LaCu2Si2 (I4/mmm), averaged over orientations, single crystal with fully diffuse surfaces
functional: r2SCAN + a Boltzmann size-effect model
remark: not checked against measurements; its bulk resistivity comes from a calculation that missed its lab check
square-wire resistivity at 295 K (5 nm wide): 42.5 μΩ cm
square-wire resistivity at 295 K (10 nm wide): 27.6 μΩ cm
square-wire resistivity at 295 K (20 nm wide): 20.0 μΩ cm
square-wire resistivity at 295 K (50 nm wide): 15.5 μΩ cm

TiRuP (P6̄2m), (0001) top surface, current along [11-20], single crystal with fully diffuse surfaces
functional: RPBE + a Boltzmann size-effect model
remark: not checked against measurements; its bulk resistivity comes from a calculation that missed its lab check; the phonons aren't converged; the lattice has imaginary phonons at 295 K in one or more functionals; the mean free path is too short for Boltzmann transport to be reliable
square-wire resistivity at 295 K (5 nm wide): 863 μΩ cm
square-wire resistivity at 295 K (10 nm wide): 830 μΩ cm
square-wire resistivity at 295 K (20 nm wide): 815 μΩ cm

WPt2 (Immm), (010) top surface, current along [100], single crystal with fully diffuse surfaces
functional: r2SCAN + a Boltzmann size-effect model
remark: not checked against measurements; its bulk resistivity comes from a calculation that missed its lab check
square-wire resistivity at 295 K (5 nm wide): 15.4 μΩ cm
square-wire resistivity at 295 K (10 nm wide): 12.1 μΩ cm
square-wire resistivity at 295 K (20 nm wide): 10.5 μΩ cm

Pd₂In (Pnma), (011) top surface, current along [100], single crystal with fully diffuse surfaces
functional: r2SCAN + a Boltzmann size-effect model
remark: not checked against measurements; its bulk resistivity comes from a calculation that missed its lab check
square-wire resistivity at 295 K (5 nm wide): 85.5 μΩ cm
square-wire resistivity at 295 K (10 nm wide): 54.4 μΩ cm
square-wire resistivity at 295 K (20 nm wide): 38.3 μΩ cm